First-principles data

With r²SCAN + dilute-defect thermodynamics, we obtain for W₅Si₃ (pentatungsten trisilicide) in I4/mcm (W-rich by 0.2 at.%) (remark: this method missed its lab check on diffusion in compounds; a lower path may exist) an effective activation energy at 300 °C of diffusion by the Si vacancy, formation plus migration (in the basal plane) of 6.26 eV, an effective activation energy at 300 °C of diffusion by the Si antisite-vacancy pair, formation plus migration (in the basal plane) of 7.38 eV, an effective activation energy at 300 °C of diffusion by the W antisite-vacancy pair, formation plus migration (in the basal plane) of 5.78 eV and an effective activation energy at 300 °C of diffusion by the W interstitial, formation plus migration (in the basal plane) of 7.07 eV. With PBEsol + dilute-defect thermodynamics, we obtain for ZrSi in Cmcm (0.2 at.% excess Zr) (remark: the same calculation in r2SCAN missed its lab check on diffusion in compounds) an effective activation energy at 300 °C of diffusion by the Si vacancy, formation plus migration (along c) of 1.21 eV, an effective activation energy at 300 °C of diffusion by the Zr antisite-vacancy pair, formation plus migration (along c) of 2.55 eV, an effective activation energy at 300 °C of diffusion by the divacancy, formation plus migration (along c) of 6.18 eV and an effective activation energy at 300 °C of diffusion by the Si interstitial, formation plus migration (along c) of 8.38 eV. With RPBE + dilute-defect thermodynamics, we obtain for Ta₂Si (ditantalum silicide) in I4/mcm (Ta-rich by 0.2 at.%) (remark: the same calculation in r2SCAN missed its lab check on diffusion in compounds; a lower path may exist) an effective activation energy at 300 °C of diffusion by the Si vacancy, formation plus migration (in the basal plane) of 6.90 eV, an effective activation energy at 300 °C of diffusion by the Si antisite-vacancy pair, formation plus migration (in the basal plane) of 11.60 eV, an effective activation energy at 300 °C of diffusion by the Ta antisite-vacancy pair, formation plus migration (in the basal plane) of 5.92 eV and an effective activation energy at 300 °C of diffusion by the Si interstitial, formation plus migration (in the basal plane) of 8.98 eV. Calculations on LuSi (lutetium monosilicide) in Cmcm (Si-rich by 0.2 at.%) with PBEsol + dilute-defect thermodynamics (remark: the same calculation in r2SCAN missed its lab check on diffusion in compounds; a lower path may exist) yield an effective activation energy at 300 °C of diffusion by the Si vacancy, formation plus migration (along a) of 7.74 eV, an effective activation energy at 300 °C of diffusion by the Si antisite-vacancy pair, formation plus migration (along a) of 2.46 eV and an effective activation energy at 300 °C of diffusion by the divacancy, formation plus migration (along a) of 5.50 eV. With r²SCAN + dilute-defect thermodynamics, we obtain for ZrSi₂ (zirconium disilicide) in Cmcm (Zr-rich by 0.2 at.%) (remark: this method missed its lab check on diffusion in compounds) an effective activation energy at 300 °C of diffusion by the Si vacancy, formation plus migration (along c) of 0.37 eV, an effective activation energy at 300 °C of diffusion by the Zr antisite-vacancy pair, formation plus migration (along c) of 2.03 eV and an effective activation energy at 300 °C of diffusion by the Si interstitial, formation plus migration (along c) of 4.98 eV. Calculations on Ti₅Si₃ (pentatitanium trisilicide) in P6₃/mcm (Si-rich by 0.2 at.%) with r²SCAN + dilute-defect thermodynamics (remark: this method missed its lab check on diffusion in compounds) yield an effective activation energy at 300 °C of diffusion by the Si vacancy, formation plus migration (along c) of 6.07 eV and an effective activation energy at 300 °C of diffusion by the Ti vacancy, formation plus migration (along c) of 3.40 eV. With RPBE + dilute-defect thermodynamics, we obtain for IrSi (iridium monosilicide) in Pnma (Ir-rich by 0.2 at.%) (remark: the same calculation in r2SCAN missed its lab check on diffusion in compounds; the perfect crystal would probably distort at 0 K; the crystal distorts easily, so it may depend on the cell; may not be converged with the cell's size) an effective activation energy at 300 °C of diffusion by the Si vacancy, formation plus migration (along b) of 1.95 eV, an effective activation energy at 300 °C of diffusion by the Ir antisite-vacancy pair, formation plus migration (along b) of 1.07 eV, an effective activation energy at 300 °C of diffusion by the Ir interstitial, formation plus migration (along b) of 2.62 eV and an effective activation energy at 300 °C of diffusion by the Si interstitial, formation plus migration (along b) of 4.28 eV. Calculations on TiSi₂ (titanium disilicide) in Cmcm (Si-rich by 0.2 at.%) with RPBE + dilute-defect thermodynamics (remark: the same calculation in r2SCAN missed its lab check on diffusion in compounds) yield an effective activation energy at 300 °C of diffusion by the Si vacancy, formation plus migration (along a) of 2.01 eV and an effective activation energy at 300 °C of diffusion by the Si interstitial, formation plus migration (along a) of 4.36 eV. Calculations on TaSi₂ (tantalum disilicide) in P6₂22 (Ta-rich by 0.2 at.%) with PBEsol + dilute-defect thermodynamics (remark: the same calculation in r2SCAN missed its lab check on diffusion in compounds) yield an effective activation energy at 300 °C of diffusion by the Si vacancy, formation plus migration (along c) of 1.99 eV, an effective activation energy at 300 °C of diffusion by the Ta antisite-vacancy pair, formation plus migration (along c) of 1.65 eV and an effective activation energy at 300 °C of diffusion by the Si interstitial, formation plus migration (along c) of 5.67 eV. Calculations on VSi₂ (vanadium disilicide) in P6₂22 (Si-rich by 0.2 at.%) with RPBE + dilute-defect thermodynamics (remark: the same calculation in r2SCAN missed its lab check on diffusion in compounds) yield an effective activation energy at 300 °C of diffusion by the Si vacancy, formation plus migration (along c) of 3.57 eV, an effective activation energy at 300 °C of diffusion by the Si interstitial, formation plus migration (along c) of 4.12 eV and an effective activation energy at 300 °C of diffusion by the V interstitial, formation plus migration (along c) of 8.39 eV. With PBEsol + dilute-defect thermodynamics, we obtain for HfSi2 in Cmcm (0.2 at.% excess Si) (remark: the same calculation in r2SCAN missed its lab check on diffusion in compounds) an effective activation energy at 300 °C of diffusion by the Si vacancy, formation plus migration (along c) of 1.59 eV, an effective activation energy at 300 °C of diffusion by the Hf antisite-vacancy pair, formation plus migration (along c) of 6.84 eV and an effective activation energy at 300 °C of diffusion by the Si interstitial, formation plus migration (along c) of 3.94 eV. Calculations on Zr₂Si (dizirconium silicide) in I4/mcm (Si-rich by 0.2 at.%) with RPBE + dilute-defect thermodynamics (remark: the same calculation in r2SCAN missed its lab check on diffusion in compounds) yield an effective activation energy at 300 °C of diffusion by the Si vacancy, formation plus migration (along c) of 5.36 eV, an effective activation energy at 300 °C of diffusion by the Zr vacancy, formation plus migration (along c) of 4.31 eV, an effective activation energy at 300 °C of diffusion by the Zr antisite-vacancy pair, formation plus migration (along c) of 10.90 eV, an effective activation energy at 300 °C of diffusion by the divacancy, formation plus migration (along c) of 6.92 eV, an effective activation energy at 300 °C of diffusion by the Si interstitial, formation plus migration (along c) of 2.59 eV and an effective activation energy at 300 °C of diffusion by the Zr interstitial, formation plus migration (along c) of 7.31 eV.